DFT results

Crystal; Symmetry; System; Functional; Remark; Result
trigonal CdCrO₆I; P312; -; DFT (PBEsol); not the ground state; B0 124 GPa
rhombohedral PrKS₂ (112̄0); R3̄m; t_film = 4.1 Å; DFT (PBEsol); -; ionization potential (IP) 3.26 eV
V7Pd; I4/mmm; neutral V vacancy (next to 4 Pd and 10 V), 32-atom cell, V-rich; DFT (PBEsol); -; defect formation energy 2.46 eV
Zr2Nb3MoN6; Amm2; -; HSE03; -; computed bandgap 0.00 eV